When Co<sub>6</sub>Fe<sub>5</sub>Si (space group Immm) is calculated with r²SCAN, the E<sub>form</sub> is -0.27 eV atom⁻¹.
When Al<sub>2</sub>InScO<sub>6</sub> (space group Pmc2<sub>1</sub>) is calculated with r²SCAN, the K<sub>0</sub> is 225 GPa.
We ran r²SCAN on AgAc<sub>2</sub>LiO<sub>4</sub> (space group P2<sub>1</sub>) and found that its lowest formation energy of an A<sub>B</sub> + B<sub>A</sub> antisite defect pair is -0.40 eV.
When GaNi<sub>3</sub>Te<sub>2</sub> (space group P6<sub>3</sub>/mmc) is calculated with r²SCAN, the E<sub>form</sub> is -0.29 eV atom⁻¹.
When the Hf<sub>30</sub>AuSbC<sub>15</sub>TeBr<sub>28</sub>(0 0 1) surface (space group Cm) is calculated with PET-MAD, the MLIP molecular adsorption energy of H<sub>2</sub>O (MLIP-relaxed structures) is -0.65 eV.
We ran HSE on BaCa2Zn3Te2O12 (space group I41/acd) and found that its calculated band gap E<sub>g</sub> is 3.95 eV.
When Sc<sub>4</sub>O<sub>3</sub>N<sub>2</sub> (space group Cmcm) is calculated with r²SCAN, the E<sub>form</sub> is -3.02 eV atom⁻¹.
We ran r2SCAN+rVV10 on CsSn2CN3H6Br6 (space group R3) and found that its E<sub>form</sub> is -0.72 eV atom⁻¹.